Simulation summary

thermal ALD of rhodium films on Rh(111) from [Rh(acac)3] with consecutive NH3 and H2 exposures, doses: 10 Pa for 2 s then 100 Pa for 10 s then 100 Pa for 10 s, with 5 s purges, acac: acetylacetonate by a mean-field microkinetic model on r2SCAN+rVV10//rev-vdW-DF2 (worse than guessing on published processes) (remark: this model missed its lab check; the model has no sink for the precursor's carbon, so any that stays limits growth; the slab's lower magnetic state isn't used; no growth of Rh; that may be false, as this functional puts deposition too far uphill) => net Rh loading per cycle at T = 100 °C 0.00 atoms/nm², net Rh loading per cycle at T = 200 °C 0.13 atoms/nm²